First-principles data

| formula | symmetry | system | theory | remark | result |
|---|---|---|---|---|---|
| tetragonal Ca1 Cs2 H4 | #139 | neutral native calcium interstitial, calculated in a cell of 35 atoms | PBEsol0 | doubtful: the moment doesn't fit the electron count, so bands are partly filled on this k-mesh | computed largest gap near EF 3.514 eV; computed occupied-unoccupied gap 0.000 eV; total spin moment per cell 1 Bohr magnetons; maximum site-projected spin moment 0.130 Bohr magnetons |
| monoclinic As3 Ga1 In5 P3 | #6 | neutral indium-site vacancy (site 2 of 5), calculated in a cell of 24 atoms | r2SCAN meta-GGA | - | computed largest gap near EF 0.428 eV; computed occupied-unoccupied gap 0.000 eV |